Computed values

Task: estimate the rev-vdW-DF2 result for the band of the C-H stretch of CH2 bonded to C and N (the higher in wavenumber of 2 such; one mode per cell) at the reacting site after the step O-H* + O-Hf(NEtMe)3* → (O)2Hf(NEtMe)2* + HNEtMe (earlier: Hf(NEtMe)4 binds at O-H and loses NEtMe as HNEtMe) on amorphous SiO2 with 4.1 OH per nm² (1.5 nm² cell) (remark: not checked against measurements; one small patch, and a learned potential made the glass; the product may have lower forms).
Answer: IR intensity per cell from the dynamic dipole normal to the surface 0.1 km/mol

Task: estimate the rev-vdW-DF2 result for the band of the Ge-H stretch of GeH bonded to Ge and two Si (2 modes per cell) at the reacting site after the step Cl* + H* → HCl(g) (with one atom from each of two neighbouring top atoms that aren't dimerised (GeH-Cl and GeH-H); each site atom also has an outer H) on otherwise H-passivated Si(001)-(2×1) surface (lateral cell size 2.4 nm²) (remark: not checked against measurements; the product may have lower forms).
Answer: IR intensity per cell from the dynamic dipole normal to the surface 50 km/mol